{"compound": "monoclinic Mg₂PbSeSnTe₃", "space_group": "Pm, monoclinic", "method": "GGA-PBEsol", "remark": "without LO-TO splitting", "top zone-centre optical mode [cm^-1]": 260}